formula	system	method	remark	q_IAO(F) in the ground state [e]
a-SiO2 on a-InGaZnO4 (model 2)	added F atom (bonded to 1 Ga at 1.92 Å and 1 In at 2.24 Å with an angle of 125°; 1.6 Å into the amorphous InGaZnO4 from the interface) at an O vacancy with added 2 F (charge 0; 2.9 Å into the amorphous InGaZnO4 from the interface) in a stack	HSE06 hybrid DFT	one small model of the interface; includes a wider rearrangement of the stack	-0.54
a-Al2O3/(-201) β-Ga2O3 heterostructure	added F atom (bonded to 3 Ga at 1.95 to 2.19 Å; 1.1 Å into the β-Ga2O3 from the interface) at an O vacancy with added F (charge +1; 1.1 Å into the β-Ga2O3 from the interface) in a stack	HSE06 hybrid DFT	one small model of the interface; the glass has partly ordered	-0.42